DFT results

formula, symmetry, functional, enthalpy of formation [eV per atom]
ordered Mo₀.₅W₀.₅O₃, P-1, GGA-PBEsol, -2.09
ordered Cd₀.₆Mg₀.₄S₀.₂Te₀.₈, Imm2, r²SCAN, -0.80
ordered Ga₀.₅Al₁.₅NAs, Cmm2, r2SCAN+D3(BJ)+SOC, -0.61
Mg2PbGeAs4, I-4, WC, -0.16